Calculated properties

[r2SCAN] BaAgAuF6 (C2, monoclinic): electron density-of-states effective mass = 9.3 m_e, conduction-band effective DOS at 300 K = 7.1e+20 per cm³, energy separation between the two lowest conduction bands = 2.71 eV, valence-band hole effective mass = 1.9 m_e, hole DOS effective mass = 2.8 m_e, hole effective density of states (Nv) at 300 K = 1.2e+20 per cm³